Computed values

[HSE06+D3(BJ)] Ti3SeTe5 [P3m1], shear strain of +3% between the [1-100] and [11-20] directions: calculated band gap = 0.00 eV